Calculated properties

Calculations on selenium incorporated on the oxygen sublattice in monoclinic zirconium dioxide (on the O site with 3 Zr neighbours at a mean 2.09 Å, net spin 1 μB at charge +3 and 0 μB at charge +2) with HISS (remark: it has rearranged away from the named sites; one charge is never the lowest (negative U); this method missed its lab check) yield a triple donor level (+3/+2) above E_v of 1.80 eV and a triple donor level (+3/+2) below E_c of 4.33 eV.

With binary-encounter-Bethe (BEB) theory on G0W0 levels//ωB97X-D3(BJ), we obtain for gaseous SeCl(SMe) (name: chloro(methanethiolato)selenium) (remark: not checked against measurements) an electron impact energy at maximum σ_ion of 64 eV.

With r²SCAN, we obtain for interstitial hydrogen near the interface between SiO2 and Ge(001) (0.4 Å into the amorphous SiO2 from interface 2, bonded to 1 O at charge +1, bonded to 1 O at charge -1, Fermi level at the VBM of Ge, against H2 molecules) (remark: one site in one model; the H stays a proton, with its electrons on the stack's own atoms; not checked against measurements) an E_f (q = 0) of 0.87 eV.

With G0W0@ωB97X-D3(BJ)//ωB97X-D3(BJ), we obtain for gaseous ZrCl4(py) (name: tetrachloro(pyridine)zirconium) (remark: not checked against measurements) a binding energy of occupied level 1 counted down from the HOMO, degenerate levels counted once of 10.6 eV, a binding energy of occupied level 2 counted down from the HOMO, degenerate levels counted once of 10.9 eV, a binding energy of occupied level 3 counted down from the HOMO, degenerate levels counted once of 11.3 eV, a binding energy of occupied level 4 counted down from the HOMO, degenerate levels counted once of 11.4 eV, a binding energy of occupied level 5 counted down from the HOMO, degenerate levels counted once of 11.5 eV and a binding energy of occupied level 6 counted down from the HOMO, degenerate levels counted once of 11.9 eV.